NiRu (space group P4/mmm), (110) surface, 10.9 Å film
functional: PBEsol
vacuum work function: 5.02 eV

Sc2SeTe2 (space group R-3m), 2D sheet, 2-layer-thick film
functional: optB86b-vdW
EA: 5.19 eV

hexagonal La2O3 (space group P-3m1), (11-20) surface, 5.9 Å film
functional: PBE
VBM depth below vacuum: 3.66 eV

GaAlB2N4(11-20) surface (space group P3m1), d_slab = 4.3 Å
functional: HSE06@PBE
EA: 3.11 eV

InGaAl4N6 (space group Cm)
functional: LAK
remark: doubtful: it includes the strain energy of another functional's geometry
formation energy from the elements: -1.15 eV atom⁻¹

La2MnGa6 (space group Fm-3m)
functional: LDA
remark: doubtful: it includes the strain energy of another functional's geometry
formation energy from the elements: -0.55 eV atom⁻¹

LiMgAs(100) surface (space group P4/nmm), d_slab = 7.9 Å
functional: PBEsol
EA: 3.36 eV

Cd4Zn2TeS5 (space group C2)
functional: PET-MAD-S 1.6+D3(BJ) (machine-learned potential)
transverse acoustic velocity v_T in polycrystalline form: 1.976 km/s
Debye temperature from elastic constants: 228.7 K

Au2PTe3I2 (space group Pm)
functional: PET-OMat-S (machine-learned potential)
G_H: 9.87 GPa
Young's modulus (Voigt–Reuss–Hill average): 26.65 GPa
highest zone-center phonon frequency of the computed cell: 270.5 1/cm
VRH Poisson's ratio: 0.350
longitudinal wave velocity of the polycrystalline aggregate: 2.428 km/s
transverse acoustic velocity v_T in polycrystalline form: 1.165 km/s

Fe2CoCu(110) surface (space group Pmmm), d_slab = 4.2 Å
functional: PBE
net spin moment: 1.85 Bohr magnetons per atom

In2AlGaS3Se (space group Pm)
functional: PBE+D3(BJ)
hole eff. mass (directional harmonic avg.): 0.518 m₀

NbW2MoSe8 (space group Pmm2), S substituting for Se (site 1 of 4), 1 in 16
functional: rev-vdW-DF2
electronic density of states near the Fermi level (within about 0.4 eV): 0.273 states/eV per atom

Li2Sr6SbAsO12 (space group R-3)
functional: PBEsol+D3
conduction-band effective mass: 0.43 m₀

SnGe2SeTe2(010) surface (space group Cm), d_slab = 6.3 Å
functional: PW91
VBM depth below vacuum: 4.66 eV

InAl5N6 (space group Cm), neutral Al monovacancy (site 4 of 5), supercell size: 36 atoms
functional: LDA
total magnetic moment per cell: 2.993 μ_B
maximum atom-resolved spin moment: 0.691 μ_B

HfZrTaNb2N5 (space group Imm2)
functional: PBE
electronic density of states near the Fermi level (within about 0.4 eV): 0.386 states/eV per atom